Relaxed structures from a DFT study of Si on As's site next to interstitial Li in GaAs (F-43m)

They can include metastable forms, forms that only their symmetry keeps from distorting, and reference structures, such as a clean host or a free molecule. Many lattices were held, and may come from another functional. Learned potentials proposed many of the starting structures, and made any amorphous part.

A supercell with the defect (107 As, 108 Ga, 1 Li and 1 Si atoms), relaxed in r2SCAN:
217
Lattice="0 0 -17.0037 17.0042 0 0 0 -17.0043 0" pbc="T T T"
Ga 5.656 -17 -16.999
Ga 2.832 -14.176 -16.999
Ga 5.669 -11.339 -17.001
Ga 8.508 -8.508 -17.001
Ga 5.701 -5.701 -16.976
Ga 11.339 -5.669 -17.001
Ga 16.999 -5.656 -16.999
Ga 2.781 -2.781 -17.002
Ga 14.176 -2.832 -16.999
As 1.407 -15.58 -15.58
As 7.084 -15.588 -15.587
As 12.752 -15.585 -15.585
As 4.25 -12.753 -15.586
As 9.919 -12.753 -15.586
As 15.585 -12.753 -15.585
As 1.416 -9.92 -15.586
As 7.085 -9.92 -15.586
As 12.753 -9.919 -15.586
As 4.246 -7.089 -15.581
As 9.92 -7.086 -15.586
As 15.587 -7.085 -15.587
As 1.421 -4.254 -15.581
As 12.753 -4.25 -15.586
As 7.089 -4.246 -15.581
As 4.253 -1.422 -15.581
As 9.92 -1.416 -15.586
As 15.58 -1.407 -15.58
Ga 2.832 -17 -14.176
Ga 0.002 -14.165 -14.165
Ga 5.668 -14.17 -14.169
Ga 11.336 -14.17 -14.169
Ga 2.834 -11.337 -14.169
Ga 8.503 -11.337 -14.169
Ga 14.17 -11.336 -14.169
Ga -0.001 -8.502 -14.169
Ga 5.67 -8.506 -14.167
Ga 11.337 -8.503 -14.169
Ga 2.828 -5.667 -14.164
Ga 8.505 -5.67 -14.167
Ga 14.17 -5.668 -14.169
Ga 5.667 -2.828 -14.164
Ga 11.337 -2.834 -14.169
Ga 17 -2.833 -14.176
Ga 8.502 0.001 -14.17
Ga 14.165 -0.002 -14.165
As 4.25 -15.587 -12.753
As 9.919 -15.586 -12.753
As 15.585 -15.585 -12.753
As 7.085 -12.753 -12.753
As 12.753 -12.753 -12.753
As 4.251 -9.92 -12.752
As 9.919 -9.919 -12.753
As 15.586 -9.919 -12.753
As 1.416 -7.088 -12.75
As 7.085 -7.085 -12.753
As 12.753 -7.085 -12.753
As 4.251 -4.251 -12.752
As 9.92 -4.251 -12.752
As 15.586 -4.25 -12.753
As 1.415 -1.416 -12.757
As 7.088 -1.416 -12.75
As 1.416 -12.749 -12.749
As 12.748 -1.416 -12.749
Ga 5.669 -17.002 -11.338
Ga 2.834 -14.17 -11.337
Ga 8.503 -14.169 -11.336
Ga 14.17 -14.17 -11.336
Ga -0.001 -11.335 -11.334
Ga 5.669 -11.337 -11.336
Ga 11.337 -11.337 -11.336
Ga 2.833 -8.505 -11.336
Ga 8.503 -8.503 -11.336
Ga 14.169 -8.503 -11.337
Ga 5.668 -5.668 -11.337
Ga 11.337 -5.669 -11.336
Ga 17.001 -5.669 -11.338
Ga 2.831 -2.831 -11.341
Ga 8.504 -2.833 -11.336
Ga 14.169 -2.834 -11.337
Ga 0 0 -11.34
Ga 11.335 0.001 -11.334
As 1.415 -15.586 -9.921
As 7.085 -15.586 -9.92
As 12.753 -15.586 -9.919
As 4.251 -12.752 -9.92
As 9.919 -12.753 -9.919
As 15.586 -12.753 -9.919
As 1.417 -9.92 -9.92
As 7.085 -9.92 -9.92
As 12.753 -9.919 -9.919
As 4.252 -7.088 -9.922
As 9.92 -7.086 -9.92
As 15.586 -7.085 -9.92
As 1.416 -4.25 -9.923
As 7.087 -4.252 -9.922
As 12.752 -4.251 -9.92
As 4.25 -1.416 -9.922
As 9.92 -1.417 -9.92
As 15.586 -1.416 -9.921
Ga 8.508 -17.001 -8.507
Ga -0.001 -14.171 -8.502
Ga 5.67 -14.168 -8.505
Ga 11.337 -14.17 -8.502
Ga 2.833 -11.337 -8.504
Ga 8.503 -11.337 -8.502
Ga 14.169 -11.337 -8.502
Ga 5.668 -8.504 -8.503
Ga 11.337 -8.503 -8.502
Ga 17.001 -8.508 -8.507
Ga 2.833 -5.671 -8.512
Ga 8.504 -5.669 -8.503
Ga 14.167 -5.67 -8.505
Ga -0.001 -2.833 -8.507
Ga 5.67 -2.833 -8.512
Ga 11.336 -2.833 -8.504
Ga 2.833 0 -8.507
Ga 14.17 0.001 -8.502
As 4.245 -15.581 -7.089
As 9.92 -15.586 -7.085
As 15.587 -15.588 -7.084
As 1.416 -12.75 -7.089
As 7.085 -12.753 -7.085
As 12.753 -12.753 -7.085
As 4.252 -9.922 -7.088
As 9.92 -9.92 -7.085
As 15.586 -9.92 -7.085
As 1.421 -7.094 -7.094
As 7.087 -7.088 -7.088
As 12.753 -7.085 -7.085
As 4.259 -4.259 -7.096
As 9.921 -4.252 -7.088
As 15.581 -4.246 -7.089
As 1.409 -1.41 -7.088
As 7.094 -1.422 -7.094
As 12.75 -1.416 -7.089
Ga 5.701 -16.976 -5.701
Ga 11.339 -17.002 -5.668
Ga 17 -17 -5.655
Ga 2.828 -14.164 -5.667
Ga 8.506 -14.168 -5.669
Ga 14.17 -14.171 -5.667
Ga 5.668 -11.338 -5.668
Ga 11.337 -11.337 -5.668
Ga 17.002 -11.339 -5.668
Ga 2.833 -8.512 -5.67
Ga 8.504 -8.504 -5.668
Ga 14.167 -8.506 -5.669
Ga 5.672 -5.673 -5.672
Ga 11.337 -5.669 -5.668
Ga 16.976 -5.701 -5.701
Ga 2.838 -2.838 -5.708
Ga 8.512 -2.833 -5.67
Ga 14.164 -2.828 -5.667
As 1.422 -15.581 -4.254
As 4.251 -12.752 -4.252
As 9.92 -12.753 -4.251
As 1.416 -9.922 -4.251
As 7.088 -9.922 -4.252
As 12.753 -9.921 -4.251
As 4.258 -7.096 -4.258
As 9.922 -7.088 -4.252
As 1.384 -4.273 -4.273
As 7.096 -4.259 -4.258
As 12.752 -4.252 -4.252
As 4.272 -1.384 -4.273
As 9.922 -1.416 -4.251
As 15.581 -1.423 -4.254
As 7.089 -15.582 -4.246
As 12.754 -15.587 -4.25
As 15.587 -12.754 -4.25
As 15.581 -7.089 -4.246
Ga 2.783 -17.001 -2.781
Ga 14.177 -17.001 -2.832
Ga 5.667 -14.164 -2.828
Ga 11.338 -14.17 -2.834
Ga 17 -14.177 -2.832
Ga 2.832 -11.341 -2.831
Ga 8.505 -11.337 -2.833
Ga 14.17 -11.338 -2.834
Ga 0 -8.507 -2.833
Ga 5.671 -8.512 -2.833
Ga 11.337 -8.505 -2.833
Ga 2.838 -5.707 -2.837
Ga 8.512 -5.671 -2.832
Ga 14.164 -5.668 -2.828
Li 2.799 -2.799 -2.805
Ga 5.706 -2.838 -2.838
Ga 11.341 -2.832 -2.831
Ga 17.001 -2.783 -2.781
Ga 8.507 0 -2.833
As 4.254 -15.58 -1.422
As 9.92 -15.586 -1.416
As 15.581 -15.581 -1.407
As 1.416 -12.757 -1.416
As 7.088 -12.75 -1.416
As 12.749 -12.749 -1.416
As 4.25 -9.922 -1.416
As 9.92 -9.92 -1.417
As 15.586 -9.921 -1.416
As 1.41 -7.088 -1.41
As 7.094 -7.094 -1.422
As 12.75 -7.089 -1.416
As 4.273 -4.273 -1.383
As 9.922 -4.251 -1.416
As 15.58 -4.254 -1.422
Si 1.377 -1.378 -1.38
As 7.087 -1.41 -1.41
As 12.757 -1.416 -1.416
Ga 8.502 -14.17 0.002
Ga 14.166 -14.166 -0.002
Ga 0 -11.34 0.001
Ga 11.335 -11.336 0.001
Ga 2.833 -8.507 0
Ga 14.17 -8.503 0.002
Ga 8.507 -2.834 0
Ga 0.006 -0.006 -0.003
Ga 11.34 0 0.001
